Computed values

Q: What does r²SCAN+SOC give for Ag3CuSe2 in R32, #155 (remark: doubtful: the gap is so narrow that the bands may be crossed or inverted)?
A: The calculated band gap is 0.04 eV.